First-principles data

r2SCAN with HSE06 band edges gives a Cr-on-Ga substitution (CrGa) in Ca3Ga2P4 [No. 15] (at the chemical potential limit most favorable to the defect) a formation energy with Fermi level in mid gap of 0.47 eV.